Calculated properties

* ZnLaPO (space group R-3m), -4.5% strain along [11-20], no Poisson relaxation: r²SCAN+D3(BJ) computed smallest direct gap 1.500 eV [observed: unstrained ZnLaPO (P4/nmm): band gap = 1.5 eV (approximate)]
* ordered Sc0.25Al0.75N (space group Pm), biaxial ε∥ = +3%, (100) plane: hybrid DFT (HSE06) computed smallest direct gap 4.369 eV
* CdBiS2I (space group C2/m), on the lattice of MgBiS2I: hybrid DFT (HSE06) computed smallest direct gap 2.470 eV
* Rb2Ca2SbBi (space group P4mm), -3% uniaxial strain along [100]: HISS+SOC computed smallest direct gap 1.600 eV